DFT results

| Compound | Space group | Functional | Result |
|---|---|---|---|
| NiPdAuIn | F-43m, cubic | r²SCAN | occupation n_5s per In atom 1.2; band center ε_5s − E$_{F}$ of occupied In states -6.41 eV; occupation n_5p per In atom 2.3; band center ε_5p − E$_{F}$ of occupied In states -3.80 eV |
| HfTi$_{5}$Ru$_{4}$ | P4/mmm, tetragonal | r²SCAN | N_5d(E$_{F}$) of Hf in states/(eV·Hf atom) 0.72; N_3d(E$_{F}$) of Ti in states/(eV·Ti atom) 0.50; N_4d(E$_{F}$) of Ru in states/(eV·Ru atom) 0.13 |